First-principles data

- Bi$_2$MgTe$_4$ (R$\bar{3}$m): phonons at Γ and the response to a field (r2SCAN+rVV10) ε$_{static}$ as supplied to AMSET 48.5, effective energy of the polar optical phonons 18 meV
- Cu$_7$Co$_6$ScO$_{14}$ (R$\bar{3}$): Meep, on r2SCAN+U with the gap of HSE06 WGP ER (λ = 248 nm) 46.7 dB, WGP transmittance at 248 nm 40 %
- NaLaAg$_2$(BO$_3$)$_2$ (P2$_1$/c): HSE06 average volume per atom 13.2 Å^3/atom
- Ag$_3$Cd$_3$Ga$_{11}$Te$_{20}$ (P1): r2SCAN+rVV10 E$_{form}$ -0.36 eV per atom
- Ag$_2$BeSiTe$_4$ (I$\bar{4}$), temperature: 300: Boltzmann equation in PBEsol directionally averaged lattice thermal conductivity κ$_l$ at 300 K from the phonon BTE with PBEsol force constants 2.18 W/m·K, PBEsol Boltzmann-transport lattice thermal conductivity κ$_l$ along the lowest-κ direction at 300 K 1.91 W/m·K, PBEsol-BTE phonon thermal conductivity anisotropy factor (maximum/minimum) at T = 300 K 1.21, phonon ⟨Γ/ω⟩ at 300 K (PBEsol, BTE) 2.03 %, fraction of lattice thermal conductivity due to wave-like tunneling at 300 K from the Boltzmann transport equation with PBEsol 3.37 %
- ScSbS$_3$ (P2$_1$/m): r2SCAN+rVV10 average volume per atom 25.5 Å^3/atom
- KBeCl$_2$F (Pnma): r²SCAN mass per unit volume 1.86 g/cm3, formation energy ΔE$_{cp}$ relative to the most competing phases 20 meV per atom, cohesive energy 4.08 eV per atom
- Lu$_3$Sc$_4$MgIr$_8$ (Pmmm): r²SCAN theoretical E$_g$ 0.00 eV
- GaAl2As3 (P3m1): r²SCAN modulus of elasticity in shear 46 GPa, Young's modulus of elasticity 114 GPa
- Sc$_2$AsTe (P6$_3$/mmc): r2SCAN+rVV10 width of the hyperbolic energy window 0.47 eV, chroma √(a*² + b*²) 3, lightness L* 65, CIELAB red–green component 3, b* value 0.0, lowest plasma energy E$_p$ over electric-field directions 1.19 eV
- HfIrSn (F$\bar{4}$3m): r2SCAN with the coupling to phonons Sommerfeld constant γ from r2SCAN 12.87 mJ/(mol K²)
- MgAgP (F$\bar{4}$3m): r²SCAN compression modulus 75 GPa
- RbTaTeO6 (Imma): r²SCAN theoretical E$_g$ 3.09 eV
- GaBP$_2$ (I$\bar{4}$2d): HSE06 theoretical E$_g$ 1.66 eV
- Ba$_2$Y$_2$O$_5$ (C2/m): r²SCAN mass per unit volume 5.66 g/cm3, formation energy ΔE$_{cp}$ relative to the most competing phases 56 meV per atom, cohesive energy 6.29 eV per atom
- (110) yttrium titanium tantalate surface (P2$_1$/c): r²SCAN E$_{surf}$ 1.32 J m-2
- Sc$_3$AsSe$_3$ (Pm$\bar{3}$m), temperature: 300: r²SCAN four-phonon contribution to the total scattering rate of heat-carrying phonons at 300 K (BTE, r2SCAN) 12.1 %, thermal-conductivity-weighted median phonon mean free path at 300 K from r2SCAN BTE calculations 26.1 nm
- Mo$_2$SiTeSe$_5$ (P2): r2SCAN+rVV10 mass per unit volume 5.08 g/cm3, formation energy ΔE$_{cp}$ relative to the most competing phases 43 meV per atom, cohesive energy 4.21 eV per atom
- GaAl$_4$B$_6$ (R$\bar{3}$m): LDA average volume per atom 9.7 Å^3/atom
- ordered AgCdGa$_{0.75}$Al$_{0.25}$Te$_{1.5}$Se$_{1.5}$ (P2): r²SCAN modulus of elasticity in shear 16 GPa, Young's modulus of elasticity 44 GPa
- tungsten disulphide (P6$_3$/mmc), carriers: holes, per-atom: 0.1: r²SCAN superconducting T$_c$ at 0.1 holes/atom (r2SCAN) 1.1 K, r2SCAN-based critical temperature for superconductivity in anisotropic theory under p-type doping of 0.1 holes per atom 1.3 K, e-ph coupling parameter for 0.1 doped holes per atom using the r²SCAN functional 0.42, logarithmic average frequency of the Eliashberg function α²F(ω) from r2SCAN with 0.1 doped holes per atom 19.5 meV; vs expt.: WS2 (2M): superconducting temperature 8.8 K
- Zn$_4$Be$_3$Si$_3$O$_{13}$ (P$\bar{4}$3n): r²SCAN r²SCAN fraction of the positive part of CTE(300 K) compensated by modes with γ$_i$ < 0 8 %, mean linear thermal expansion coefficient at 300 K within the full quasi-harmonic approximation (r2SCAN) 3.9 ppm/°C
- LiPtTe$_2$ (P$\bar{3}$m1): r2SCAN+rVV10 width of the hyperbolic energy window 0.00 eV, chroma √(a*² + b*²) 4, lightness L* 77, CIELAB red–green component -4, b* value 2, lowest plasma energy E$_p$ over electric-field directions 4.39 eV
- Lu$_2$ScGaO$_6$ (P2$_1$/c): r²SCAN average volume per atom 11.3 Å^3/atom